We ran DFT-r2SCAN on a random solid solution of Si0.967W0.033C (F-43m, no. 216) and found that its average magnitude of the local W spin moment (atomic spheres) is 0.76 Bohr magnetons.